Simulation summary

Calculations on the aqueous equilibrium [VOF3(H2O)]⁻ + F⁻ ⇌ [VOF4(H2O)]²⁻ with PBE0-D3(BJ)/SMD//B3LYP-D4 with 12 explicit outer waters (remark: the same calculation in ωB97M-V/SMD missed its lab check; the method's mean absolute error on like measurements is 2.2 log units) yield a binding constant expressed as log10 K at 25 °C of 0.1.
With LC-ωPBE-D3(BJ)/SMD//B3LYP-D4 with no outer waters, we obtain for [Fe(C₃H₄N₂)(H₂O)₅]^3+ + C₃H₄N₂ <=> [Fe(C₃H₄N₂)₂(H₂O)₄]^3+ + H₂O (aqueous) (ligand, in any protonation state: pyrazole) (remark: the same calculation in ωB97M-V/SMD missed its lab check; the method's mean absolute error on like measurements is 8.8 log units) a binding constant expressed as log10 K at 25 °C of 4.1.
With ωB97M-V/SMD//B3LYP-D4 with no outer waters, we obtain for [Bi(NH₃)₅(H₂O)₂]^3+ + NH₃ <=> [Bi(NH₃)₆(H₂O)]^3+ + H₂O (aqueous) (remark: this method missed its lab check; the method's mean absolute error on like measurements is 8.1 log units) a binding constant expressed as log10 K at 25 °C of 0.8 and a Δ_rG⦵(25 °C) of -4.8 kJ mol⁻¹.
Calculations on C₈H₄O₄²⁻ binding to [In(H₂O)₆]³⁺ in water to give [In(C₈H₅O₄)(OH)(H₂O)₄]⁺ with release of H₂O (ligand, in any protonation state: phthalate) with PBE0-D3(BJ)/SMD//B3LYP-D4 with 12 explicit outer waters (remark: the same calculation in ωB97M-V/SMD missed its lab check; the method's mean absolute error on like measurements is 2.2 log units) yield a binding constant expressed as log10 K at 25 °C of 7.4.
Calculations on the aqueous equilibrium [Ru(H2O)6]³⁺ + C2H3O2⁻ ⇌ [Ru(C2H3O2)(H2O)5]²⁺ + H2O (ligand, in any protonation state: acetate) with r2SCAN-D4/SMD//B3LYP-D4 with 12 explicit outer waters (remark: the same calculation in ωB97M-V/SMD missed its lab check; the method's mean absolute error on like measurements is 1.9 log units; a structure keeps a stray imaginary mode) yield a binding constant expressed as log10 K at 25 °C of 5.5.
Calculations on the aqueous equilibrium [VF5(H2O)]²⁻ + F⁻ ⇌ [VF6]³⁻ + H2O with PBE0-D3(BJ)/SMD//B3LYP-D4 with 12 explicit outer waters (remark: the same calculation in ωB97M-V/SMD missed its lab check; the method's mean absolute error on like measurements is 2.2 log units) yield a binding constant expressed as log10 K at 25 °C of -4.6.
Calculations on [Ru(H₂O)₆]²⁺ + C₆H₄N₃⁻ = [Ru(C₆H₄N₃)(H₂O)₅]⁺ + H₂O (aqueous) (ligand, in any protonation state: benzotriazole) with ωB97M-V/SMD//B3LYP-D4 with no outer waters (remark: this method missed its lab check; the method's mean absolute error on like measurements is 8.1 log units) yield a binding constant expressed as log10 K at 25 °C of 15.1 and a Δ_rG⦵(25 °C) of -86.4 kJ mol⁻¹.
With r2SCAN-D4/SMD//B3LYP-D4 with no outer waters, we obtain for the aqueous ligand substitution [In(H₂O)₆]³⁺ + C₁₀H₈N₂ → [In(C₁₀H₈N₂)(H₂O)₄]³⁺ + 2 H₂O (ligand, in any protonation state: 2,2′-bipyridine) (remark: the same calculation in ωB97M-V/SMD missed its lab check; the method's mean absolute error on like measurements is 8.8 log units) a binding constant expressed as log10 K at 25 °C of 12.4.
With ωB97M-V/SMD//B3LYP-D4 with 12 explicit outer waters, we obtain for the aqueous-phase ligand exchange [Cd(H₂O)₇]²⁺ + C₆H₅O₇³⁻ → [Cd(C₆H₅O₇)(H₂O)₅]⁻ + 2 H₂O (ligand, in any protonation state: citrate) (remark: this method missed its lab check; the method's mean absolute error on like measurements is 1.8 log units) a binding constant expressed as log10 K at 25 °C of 9.4 and a Δ_rG⦵(25 °C) of -53.8 kJ mol⁻¹.
With ωB97M-V/SMD//B3LYP-D4 with 12 explicit outer waters, we obtain for the reaction of [RuF₂(H₂O)₄]⁺ with F⁻ in water to give dissolved [RuF₃(H₂O)₃] and H₂O (remark: this method missed its lab check; the method's mean absolute error on like measurements is 1.8 log units) a binding constant expressed as log10 K at 25 °C of -0.6 and a Δ_rG⦵(25 °C) of 3.2 kJ mol⁻¹.
Calculations on the aqueous equilibrium [VO(H2O)5]²⁺ + NH3 ⇌ [VO(NH3)(H2O)4]²⁺ + H2O with ωB97M-V/SMD//B3LYP-D4 with 12 explicit outer waters (remark: this method missed its lab check; the method's mean absolute error on like measurements is 1.8 log units; a structure keeps a stray imaginary mode) yield a binding constant expressed as log10 K at 25 °C of 5.5 and a Δ_rG⦵(25 °C) of -31.5 kJ mol⁻¹.
Calculations on S₂O₃²⁻ binding to [Ga(H₂O)₆]³⁺ in water to give [Ga(S₂O₃)(H₂O)₅]⁺ with release of H₂O (ligand, in any protonation state: thiosulfate) with PBE0-D3(BJ)/SMD//B3LYP-D4 with 12 explicit outer waters (remark: the same calculation in ωB97M-V/SMD missed its lab check; the method's mean absolute error on like measurements is 2.2 log units) yield a binding constant expressed as log10 K at 25 °C of 2.3.
With r2SCAN-D4/SMD//B3LYP-D4 with 12 explicit outer waters, we obtain for the aqueous ligand substitution [Ru(H₂O)₆]³⁺ + C₂H₈N₂ → [Ru(C₂H₈N₂)(H₂O)₄]³⁺ + 2 H₂O (ligand, in any protonation state: ethylenediamine) (remark: the same calculation in ωB97M-V/SMD missed its lab check; the method's mean absolute error on like measurements is 1.9 log units; a structure keeps a stray imaginary mode) a binding constant expressed as log10 K at 25 °C of 21.4.
With DLPNO-CCSD(T)/CBS//B3LYP-D4 plus ωB97M-V/SMD solvation with no outer waters, we obtain for [In(H₂O)₆]³⁺ + NO₃⁻ ⇌ [In(NO₃)(H₂O)₅]²⁺ + H₂O in water (ligand, in any protonation state: nitrate) (remark: the same calculation in ωB97M-V/SMD missed its lab check; the method's mean absolute error on like measurements is 9.5 log units) a binding constant expressed as log10 K at 25 °C of 4.4.
With ωB97M-V/C-PCM//B3LYP-D4 with no outer waters, we obtain for the aqueous equilibrium [Mn(H2O)6]²⁺ + C2H8N2 ⇌ [Mn(C2H8N2)(H2O)4]²⁺ + 2 H2O (ligand, in any protonation state: ethylenediamine) (remark: the same calculation in ωB97M-V/SMD missed its lab check) a binding constant expressed as log10 K at 25 °C of 11.4.
With LC-ωPBE-D3(BJ)/SMD//B3LYP-D4 with no outer waters, we obtain for the ligand exchange [Cu(H₂O)₆]²⁺ + C₄H₄O₆²⁻ ⇄ [Cu(C₄H₄O₆)(H₂O)₃]⁰ + 3 H₂O in aqueous medium (ligand, in any protonation state: L-tartrate) (remark: the same calculation in ωB97M-V/SMD missed its lab check; the method's mean absolute error on like measurements is 8.8 log units) a binding constant expressed as log10 K at 25 °C of 14.9.